Simulation summary

| Formula | Space group | System | Method | Remark | avg. transverse strain εT [%] |
|---|---|---|---|---|---|
| Cr2CN | P-6m2 | uniaxial [0001] strain of -1.5% | PBE | - | 0.381 |
| rutile TiO2 | P42/mnm | uniaxial [001] strain of +3% | PBEsol | - | -1.018 |
| NbMoCo6 | P-6m2 | uniaxial [0001] strain of -1.5% | PBE | - | 0.373 |
| RbLi4La | P6/mmm | uniaxial [0001] strain of -1% | PBEsol | - | 0.176 |
| Ge2Au2Te5 | P-3m1 | uniaxial [1-100] strain of -1.6% | rev-vdW-DF2 | - | 0.578 |
| CoNi4Si10 | R-3m | uniaxial [0001] strain of -1% | PBEsol | - | 0.227 |
| gamma-CuTi-type TiAg | - | uniaxial [001] strain of +1.5% | PBEsol | - | -0.575 |
| Pb3C2Ge | P3m1 | uniaxial [0001] strain of +1.5% | PBEsol | - | -0.499 |
| RuNiCuAl | P4mm | uniaxial [001] strain of +1% | PBEsol | doubtful | -0.409 |
| Cd3SeTe2 | P3m1 | -1% uniaxial strain along [0001] | r2SCAN | - | 0.293 |
| W3MoO12 | P4/mmm | uniaxial [001] strain of -3% | PBEsol | - | 0.221 |
| Hf5ZrN6 | P-62m | uniaxial [0001] strain of +0.75% | PBE | - | -0.138 |